Calculated properties

near-interface Si dangling bond (three N neighbours) with an extra Br, SiO2 on Si3N4, 6.8 angstroms inside the Si3N4 (amorphous) from interface 1 by DFT (r2SCAN) (remark: one site in one model; the site was built around H, so may be tight; a lower structure may be missing; not checked against measurements) -> passivation reaction energy referenced to Br2 molecules, with the Fermi level at mid-gap of amorphous Si3N4 (negative = exothermic) -0.48 eV, E_reaction (passivation by HBr, −1/2 H2) at E_F = E_midgap of a-Si3N4, negative for exothermic 0.05 eV